First-principles data

barium nickelate (#186)
functional: HISS
calculated maximum gap around the Fermi energy: 4.013 eV
calculated E$_{LUMO}$ − E$_{HOMO}$: 4.013 eV

magnesium nickel nitride MgNiN (P4/mmm), (110)-oriented surface, 8.8 Å thick film
functional: PET-OMat-S (machine-learned potential)
γ$_{surf}$: 0.76 J m-2